Simulation summary

Task: estimate the r²SCAN result for La2Ir3PtSn4 in #115.
Answer: ρλ product along the least favorable axis 77.3 ×10⁻¹⁶ Ω m²

Task: estimate the HSE result for Hf2O(AsO4)2 in C2/m.
Answer: calculated VBM–CBM gap 6.30 eV

Q: What does r²SCAN give for MgZrZn11 in C2/m?
A: The free-carrier plasma frequency is 4.85 eV, the Fermi velocity vF (rms) is 7.46 ×10⁵ m/s, the ρλ is 17.5 ×10⁻¹⁶ Ω m², the min. plasma freq. is 4.46 eV, the plasma frequency along the direction where it is highest is 5.34 eV and the figure of merit ρλ along the optimal transport axis is 14.3 ×10⁻¹⁶ Ω m².

Q: What does HSE give for K4Na2Pd(HIO6)2·8H2O in P-1?
A: The calculated VBM–CBM gap is 3.87 eV.

Q: What does r²SCAN give for Rh2PdB2 in #9?
A: The optical reflectivity R at 450 nm is 40 %, the optical reflectivity R at 550 nm is 43 %, the optical reflectivity R at 633 nm is 51 % and the optical reflectivity R at 650 nm is 53 %.

Task: estimate the r²SCAN result for RhIrCuGe in F-43m.
Answer: imaginary dielectric function ε2 (interband only) at 3 eV 10 and imaginary dielectric function ε2 (interband only) at 5 eV 6.8

Q: What does r²SCAN give for BaIr2Zn in R3m?
A: The Fermi-level density of states g(EF) in the presence of SOC is 0.62 per eV per atom.

Task: estimate the r²SCAN result for Y2Ni6Ge3 in #189.
Answer: average partial charge on yttrium by Bader partitioning 1.72 e, average partial charge on nickel by Bader partitioning -0.30 e and average partial charge on germanium by Bader partitioning -0.54 e

Q: What does r2SCAN+rVV10 give for Y6SnP2Te3 in C2/m?
A: The wavelength of the dip in R(λ) is 500 nm and the minimum reflectance of the dip is 29 %.

Q: What does r2SCAN+U give for ZnCr2(PO4)2 in #15?
A: The effective density of states in the valence band at room temperature is 7.4e+20 cm^-3, the ΔE to next VB (same spin) is 0.00 eV and the absolute energy difference between the majority- and minority-spin VBMs is 0.51 eV.

Task: estimate the r²SCAN result for La2(HPO3)3 in #62.
Answer: electron effective mass along the c axis 47 m₀

Task: estimate the r2SCAN+rVV10 result for ZrHSeBr in #160.
Answer: average partial charge on zirconium by Bader partitioning 2.01 e, average partial charge on hydrogen by Bader partitioning -0.55 e, average partial charge on selenium by Bader partitioning -0.87 e and average partial charge on bromine by Bader partitioning -0.59 e

Task: estimate the r2SCAN+rVV10 result for K2Ag2NpTe4 in #12.
Answer: electron m* at 7° relative to the a axis 2.6 m₀, me*[010] 3.9 m₀ and effective mass of electrons at an angle of 7° to the normal of the ab plane 12 m₀

Task: estimate the HSE result for Na5NpTe4 in Immm.
Answer: calculated VBM–CBM gap 2.51 eV

Task: estimate the r²SCAN result for Sc3Mn3Al7Si5 in #194.
Answer: optical reflectivity R at 450 nm 52 %, optical reflectivity R at 550 nm 52 %, optical reflectivity R at 633 nm 54 % and optical reflectivity R at 650 nm 54 %

Task: estimate the HSE result for double perovskite Ca2LaNbO6.
Answer: calculated VBM–CBM gap 4.84 eV